Calculated properties

With DFT-PBEsol, we obtain for Cs8N2BrCl (F-43m) (remark: doubtful: the cell and its end members may not have kept one structure) a mixing energy relative to Cs4NBr and Cs4NCl in the P-43m structure of 1.599 meV/atom.